DFT results

compound; space group; functional; lowest photon energy with direct absorption coefficient α_dir ≥ 10 μm⁻¹ [eV]
Bi2V3(PO4)6; P1, no. 1; r2SCAN+U shifted to the HSE06 gap; 3.74
RbLiZrS3; P21/m; r2SCAN shifted to the HSE06 gap; 3.34